crystal; space group; system; functional; energy relative to the unstrained cell [meV/atom]; uniaxial stress, positive in tension [GPa]
YNi4B; P6/mmm; +3% uniaxial strain along [11-20], other dimensions held; PET-OMAD-S (machine-learned potential); 8.611; 7.096